First-principles data

Formula	Method	Wave-like tunneling fraction of the lattice thermal conductivity at 300 K from the Boltzmann transport equation with r2SCAN [%]	Maximum-to-minimum directional phonon thermal conductivity ratio at 300 K from the r²SCAN functional	Lowest directional κ<sub>L</sub> at 300 K (r2SCAN) [W/(m K)]	r2SCAN average phonon linewidth-to-frequency ratio at 300 K [%]	Mean κ<sub>lat</sub> at T = 300 K obtained by solving the phonon Boltzmann equation with r2SCAN force constants [W/(m K)]
Ruddlesden–Popper Ba<sub>3</sub>Sn<sub>2</sub>O<sub>7</sub>	Boltzmann equation in r2SCAN	5.46	1.88	3.32	2.3	5.28